DFT results

gaseous Mo(PMe3) (name: (trimethylphosphine)molybdenum) was studied in B2GP-PLYP-D3(BJ)//ωB97X-D3(BJ) (remark: not checked against measurements; a ground state's spin is unsure; spin-contaminated; an electronic state is unsure), where its vertical electron affinity equals -0.01 eV and its adiabatic electron affinity equals 0.00 eV.
Within DFT (LDA), cerium-doped wurtzite Zn0.67Mg0.33O (4.17% of the cation sites) with 4.17% compensating cation vacancies (stress-free, Zn28Mg16Ce2O48 SQS supercell, one configuration) (remark: not checked against measurements) is found to have a static permittivity perpendicular to c (at fixed strain) of 8.36 and a static permittivity along c (at fixed strain) of 12.55.
The etch reaction Ru(s) + 2 Hhfac(g) → Ru(hfac)2(g) + H2(g) of bulk ruthenium (space group P63/mmc) was studied in rev-vdW-DF2//r2SCAN+rVV10 (remark: only r2SCAN+rVV10 has a lab check's verdict), where its overall reaction energy per atom removed equals 2.31 eV.
Within DFT-r2SCAN, B82-Zr2Al (space group P63/mmc) (r2SCAN structure) is found to have a mean Fermi velocity of 3.91 ×10⁵ m/s.
Ce-substituted polar orthorhombic ZrO2 (6.25% of cation sites) with plane-by-plane dopant filling of adjacent cation planes normal to the Pca2_1 c axis (Zr30Ce2O64 periodic cell, no epitaxial constraint, relaxed lattice) was studied in DFT-HSE06 (remark: not checked against measurements), where its Hill bulk modulus equals 206 GPa and its Hill shear modulus equals 104 GPa.
Within DFT-PBEsol, O atoms randomly occupying interstitial sites in Pd2Si (space group #189) (c = 5.8/100 per lattice site) (remark: many defects may have changed form on relaxing; a cell changed shape, which a film might not allow) is found to have a density of states at the Fermi level of 0.27 states/(eV atom).
Within DD-RSH-CAM, an iron-on-titanium substitution (Fe_Ti) in tetragonal perovskite BaTiO3 (remark: the perfect host is probably unstable at 0 K; less sure for a partly filled d or f shell; this method missed its lab check) is found to have a transition level above valence band (-1/-2) of 3.31 eV and a transition level below conduction band (-1/-2) of 1.04 eV.
Within transition-state theory on r2SCAN+rVV10 with PBEsol's prefactor, a single Ir adatom at a B-type step on Ir(111) with 50% Mn in the edge row, at every other site (remark: this method missed its lab check on barriers; the adatom is metastable, as it's lower once it enters or rearranges the surface; the added element's arrangement is assumed) is found to have a rate per path of hopping on the terrace (25 °C) of 2.9e+06 s⁻¹, a rate per path of hopping on the terrace (100 °C) of 4.6e+07 s⁻¹, a rate per path of hopping on the terrace (250 °C) of 1e+09 s⁻¹ and a rate per path of hopping on the terrace (400 °C) of 5.9e+09 s⁻¹.
gaseous W(PF3)4 was studied in PBE0-D3(BJ), where its shortest W-P distance (centre to ligand) equals 2.217 Å, its longest W-P distance (centre to ligand) equals 2.339 Å, its intrinsic atomic orbital charge on the central W equals -0.51 e and its Bader charge on the central W equals 0.71 e.
the Mg–Ni pair (neutral atoms, isolated) (collision: head-on, energy: CM frame, electronic state: lowest found) was studied in scalar-relativistic LDA (remark: not checked against measurements), where its distance of closest approach (at 1000 eV) equals 0.4334 Å and its distance of closest approach (at 3000 eV) equals 0.2871 Å.
Within PBEsol on HSE06 geometries, a vacancy of O next to a vacancy of O in alpha-Al2O3 (space group R-3c) (charge -1, spin 1/2, about Ci symmetry, nucleus: O with 4 Al at 1.86 to 1.96 Å, 3.84 Å from the atom with the most spin, mean of 2 alike) is found to have an isotropic ¹⁷O hyperfine coupling a of -18.3 MHz, an axial ¹⁷O hyperfine coupling b (A∥ = a + 2b) of -1.02 MHz, a quadrupole coupling eQVzz/h of ¹⁷O of 2.26 MHz and a net spin on the atom (in its Voronoi cell) of 0.009 electrons.
a slab model of the antipolar orthorhombic Pbca ZrO2 (011) surface (free-standing, 12 cation layers) (indices defined for lattice constants 10.1, 5.3, 5.1 Å, nothing adsorbed) was studied in one-shot HSE06 on r2SCAN+rVV10 orbitals and geometries (remark: this method missed its lab check; the k-mesh can miss a band edge), where its ionisation energy (from the bulk band edge, mean of both faces) equals 7.54 eV.
Within transition-state theory on HSE06-D3(BJ)//r2SCAN+rVV10, the reaction O-[C4H12NSi]* + MoCp2H2 → O-MoH(C5H5)2* + [C4H12NSi]H (MoCp2H2 = bis(cyclopentadienyl)dihydridomolybdenum) at a full inhibitor layer of bis(dimethylamino)dimethylsilane (bound by SiMe2(NMe2)2 + H* → SiC4H12N* + C2H7N; 2.1 per nm²) on a-SiO2 (4.1 OH/nm²) (supercell area 1.45 nm², p_gas = 10 Pa) (remark: not checked against measurements; from a constrained structure, not a true saddle; one patch of a glass that a learned potential made; the slab has a lower form; with estimated vibrations) is found to have a log10 of the net rate per site in s⁻¹, ignoring competing reactions (150 °C) of -40.0, a log10 of the net rate per site in s⁻¹, ignoring competing reactions (250 °C) of -32.4 and a log10 of the net rate per site in s⁻¹, ignoring competing reactions (350 °C) of -27.3.
The reaction N-H* + Ta(NMe2)5 → N-Ta(NMe2)4* + HNMe2 (first ligand exchange) on β-Si3N4(0001) surface with 6.0 NH2/nm² and 6.0 NH/nm² (surface supercell of 1.50 nm²) was studied in HSE06-D3(BJ)//r2SCAN+rVV10 (remark: r2SCAN+rVV10 missed its lab check on barriers; includes a rearrangement after desorption), where its overall barrier (largest rise from any state to a later one, desorption included) equals 1.61 eV.
the gas-phase electron-impact dissociative ionization e + ZnCl(NiPr2) → Zn(NiPr2)⁺ + Cl + 2e was studied in PBE0-D3(BJ)//ωB97X-D3(BJ) (remark: not checked against measurements; a ground state's spin is unsure), where its thermochemical threshold energy at 0 K equals 11.44 eV.
the reaction Mo(CH2CHCH2)Cp(CO)2* → MoCp(CO)2* + CH2CHCH2* on Mo(110) precovered with 1.7 (Cp) per nm² (A = 1.75 nm²) was studied in optB88-vdW//rev-vdW-DF2 (remark: the same calculation in rev-vdW-DF2 missed its lab check on clean surfaces' barriers; no saddle, as the path falls straight to the products), where its energy of the proposed path's top relative to the gas-phase reactant equals -4.81 eV.
The reaction HfCp(NMe2)3 → C11H22HfN3* + H* (by C-H scission; HfCp(NMe2)3 = (cyclopentadienyl)tris(dimethylamido)hafnium) at a full inhibitor layer of iodoethane (bound by EtI → C2H5* + I*; 2.7 per nm²), less one molecule per cell, on clean (111) facet of Cu (supercell area of 1.48 nm²) was studied in r2SCAN+rVV10, where its Bader charge of the reacting Cu atom at the transition state equals 0.06 e, its Bader charge of the reacting C atom at the transition state equals 0.56 e and its Bader charge of the reacting H atom at the transition state equals -0.24 e.
a 5-atom Co cluster on bare TiN(111), ending in Ti (lowest form found, unreacted with the surface) was studied in r2SCAN+rVV10 (remark: this method missed its lab check; the slab's magnetism may be an artefact), where its binding energy per atom against isolated adatoms (positive if bound) equals 0.37 eV, its energy to detach one atom as an isolated adatom equals 0.54 eV, its binding energy per atom against free atoms (positive if bound) equals 4.54 eV and its energy to split into adsorbed clusters of 3 and 2 atoms equals 0.77 eV.
Within LAK on r2SCAN geometries, a Ga atom (bonded to 4 O; 3.84 Å from the defect) at an O vacancy (charge 0; the missing O was bonded to 1 In and 2 Ga; nearest metals In at 1.6 Å, Ga at 1.6 Å, Ga at 2.5 Å, Ga at 3.3 Å and Ga at 3.6 Å) in InGaZnO4 (amorphous, low density, 4.75 g/cm³) (remark: such values missed their lab check; a learned potential made the glass; includes a lasting rearrangement of the glass) is found to have a quadrupole coupling C_Q of ⁷¹Ga of -18.6 MHz.
An indium-on-boron substitution (In_B) in cubic BAs (space group #216) (neutral, defect concentration 1 × 10²⁰ cm⁻³) was studied in PBEsol (partly with r2SCAN force constants) + T-matrix and Boltzmann transport (remark: the same calculation in r2SCAN missed its lab check; from a small supercell, whose images affect the defect strongly), where its mean phonon-defect scattering rate from the force-constant change alone (1.5 THz) equals 0.24 ns⁻¹, its mean phonon-defect scattering rate from the force-constant change alone (2 THz) equals 0.87 ns⁻¹, its mean phonon-defect scattering rate from the force-constant change alone (3 THz) equals 9.8 ns⁻¹, its mean phonon-defect scattering rate from the force-constant change alone (4 THz) equals 120 ns⁻¹, its mean phonon-defect scattering rate from the force-constant change alone (6 THz) equals 53 ns⁻¹ and its mean phonon-defect scattering rate from the force-constant change alone (8 THz) equals 34 ns⁻¹.
CH3CH(CH3)NCHCHNC(CH2)CH3* → CH3CH(CH3)NCHCHN* + CH3CCH2* on Ni/Si-terminated NiSi(111) was studied in optB88-vdW//rev-vdW-DF2 (remark: the same calculation in rev-vdW-DF2 missed its lab check), where its activation barrier from the adsorbed reactant equals 1.31 eV and its energy of the transition state relative to the gas-phase reactant equals -2.96 eV.
an adlayer of tmeda on Co(0001) (1.33 nm² cell, tmeda: tetramethylethylenediamine) was studied in rev-vdW-DF2, where its work function (3.0 per nm²) equals 2.82 eV and its mean Bader charge per adsorbate (3.0 per nm²) equals -0.02 e.
interstitial O near the a-HfO2/a-In3GaZn2O8 interface (inside the amorphous HfO2 film, 2.8 Å off interface 1, +2 state bonded to 3 hafnium and 1 oxygen, -2 state bonded to 3 hafnium) was studied in HISS (remark: one site in one model; includes a wider rearrangement of the stack; the defect moves or rebonds away from this site; the same calculation in HSE06 missed its lab check), where its transition level above valence band of amorphous In3GaZn2O8 (0/-2) equals 1.58 eV.
Within PW6B95-D3(BJ)//ωB97X-D3(BJ), AlH(CH3)2 + SiH2Cl2 → AlH(CH3)Cl + SiH2ClCH3 (gas-phase ligand exchange) (remark: not checked against measurements) is found to have an activation enthalpy at 298 K (from separated reactants, singlet path) of 52.7 kJ/mol.
K3Au5In (space group Imma) (r2SCAN structure, axes a < c < b) was studied in LAK + Boltzmann transport with a constant mean free path (remark: not checked against measurements), where its transverse orbital magnetoresistance Δρ/ρ (averaged over three axes, with field times mean free path at 100 T nm) equals 4.1 %, its transverse orbital magnetoresistance Δρ/ρ (averaged over three axes, with field times mean free path at 1000 T nm) equals 83 %, its longitudinal orbital magnetoresistance Δρ/ρ (averaged over three axes, with field times mean free path at 100 T nm) equals 2.5 % and its longitudinal orbital magnetoresistance Δρ/ρ (averaged over three axes, with field times mean free path at 1000 T nm) equals 33 %.
Within rev-vdW-DF2, the sublimation Al2(OtBu)2(Me)2Cl2(s) → Al2(OtBu)2(Me)2Cl2(g) (molecular crystal, space group P21/c, 2 formula units per primitive cell, hypothetical packing copied from the Ga analogue) (remark: this method missed its lab check on differences between like compounds; this functional's sublimation energies depend on the pseudopotentials) is found to have a static sublimation energy (no vibrations) of 103.5 kJ/mol, a sublimation enthalpy at 298 K (estimated as the static energy minus 2RT) of 98.6 kJ/mol, an energy to separate the crystal into unrelaxed molecules of 106.1 kJ/mol and an energy change of a free molecule on relaxing from its shape in the crystal of -2.6 kJ/mol.
Molybdenum at an interstitial site (Mo_i) in anosovite-type Ta3N5 (μi = μi(pure element) for every species) was studied in rev-vdW-DF2 with HSE06 band edges (remark: a lower state may be missing; an unsure finite-size correction; not checked against measurements), where its formation energy with Fermi level in mid gap equals -0.12 eV and its most stable charge with Fermi level in mid gap equals 4 e.
Within r2SCAN+rVV10//rev-vdW-DF2, the reaction SiH3Cl* → SiH3* + Cl* on Si/Ti-terminated Ti5Si3(0001) (remark: not checked against measurements; run without spin, with rev-vdW-DF2's change with spin added; the program warned about an electronic state) is found to have a reaction energy (each species adsorbed separately) of -1.57 eV.
gaseous SiEt2Cl (name: chlorodiethylsilicon) was studied in B2GP-PLYP-D3(BJ)//ωB97X-D3(BJ) (remark: not checked against measurements), where its vertical ionization energy equals 7.61 eV, its adiabatic ionization energy equals 6.49 eV, its vertical electron affinity equals 0.73 eV and its anion vertical detachment energy equals 2.17 eV.
Within DFT-HSE06, O vacancy in the vicinity of the a-InGa3Zn2O8/a-Al2O3 interface (0.7 Å into the amorphous Al2O3 from interface 1, total charge 0, reaction: the O vacancy + H2 → 2 H on its cations) (remark: one path at one site in one model; not checked against measurements) is found to have a reverse barrier of 2.13 eV.
the gas-phase dissociative ionization e⁻ + SH(OEt) → S(OEt)⁺ + H + 2 e⁻ was studied in B2GP-PLYP-D3(BJ)//ωB97X-D3(BJ) (remark: not checked against measurements), where its thermochemical threshold energy at 0 K equals 11.71 eV.
Within optB86b-vdW on r2SCAN geometries, a platinum-on-aluminum substitution (Pt_Al) in NiAl (space group #221) (remark: not checked against measurements) is found to have a solution energy (against bulk Pt and bulk Al) of 0.67 eV.